| Formula | Symmetry | Case | Functional | Remark | Result |
|---|---|---|---|---|---|
| Y4In2O | I4/mmm | - | r2SCAN | metallic, and in good metals electrons carry most of the heat | ratio of bulk to shear moduli (K/G) 1.61; compressional wave velocity 4.80 km/s; speed of sound (transverse waves) 2.80 km/s; average speed of sound 3.10 km/s; Debye temperature T<sub>D</sub> 315 K; minimum lattice thermal conductivity κ<sub>min</sub> 0.67 W/m-K |
| yttrium rhodium iridium germanide (Y<sub>2</sub>RhIr<sub>3</sub>Ge<sub>4</sub>) | P-4m2 | - | r2SCAN | - | spectral extent of optical hyperbolicity 0.00 eV; interband ε<sub>2</sub> averaged over 800–2500 nm 36 |
| Cs2SnNb6Cl18 | R-3 | - | r²SCAN+rVV10 | - | calculated direct band gap with SOC 1.19 eV |
| Zr-Nb-Ru compound Zr<sub>4</sub>NbRu<sub>5</sub> | P4/mmm | 99Ru Mössbauer resonance | r2SCAN | - | average Mössbauer isomer shift (IS) referenced to ruthenium metal -0.03 mm/s |
| RbNiAsCl6 | P312 | - | HSE06 | - | calculated band gap 3.79 eV |
| K<sub>3</sub>La(BO<sub>3</sub>)<sub>2</sub> | Pnnm | - | r2SCAN | - | size of the B NMR quadrupolar coupling C<sub>Q</sub> 2.62 MHz; position of the highest-frequency peak in the boron NQR spectrum 1.31 MHz |
| Mn-Rh-Ga compound MnRhGa | P6<sub>3</sub>/mmc | - | r2SCAN | - | spectral reflectance R(λ) at 450 nm 47 %; spectral reflectance R(λ) at 550 nm 52 %; spectral reflectance R(λ) at 633 nm 57 %; spectral reflectance R(λ) at 650 nm 57 % |
| YbB<sub>2</sub>O<sub>4</sub>Cl | P-1 | - | r2SCAN | - | principal EFG component V<sub>zz</sub> at the Cl site -5.60 ×10²¹ V/m²; EFG asymmetry parameter η at the Cl site 0.76; size of the Cl NMR quadrupolar coupling C<sub>Q</sub> 11.1 MHz; position of the highest-frequency peak in the chlorine NQR spectrum 6.04 MHz |